Computed values

According to DFT-PBEsol, the aluminum gallium nitride Al5GaN6 (space group P31m) has a vt (polycrystal) of 5.575 km s⁻¹ and a θD^el of 838.7 K.
At the Stillinger-Weber (force field) level, Hg2ZnTeS2 (space group Imm2) shows a vt (polycrystal) of 1.857 km s⁻¹ and a θD^el of 209.4 K.
According to DFT-PBEsol, InGa2B2P5 (space group I-4m2) has a vt (polycrystal) of 3.901 km s⁻¹ and a θD^el of 499.3 K.
At the SevenNet-l3i5+D3(BJ) (machine-learned potential) level, AlInPO5 (space group P1) shows a vt (polycrystal) of 3.030 km s⁻¹ and a θD^el of 439.1 K.
According to MACE-MPA-0 (machine-learned potential), the Co-Ni-Cu compound Co4NiCu (space group Cm) has a vt (polycrystal) of 3.097 km s⁻¹ and a θD^el of 461.4 K.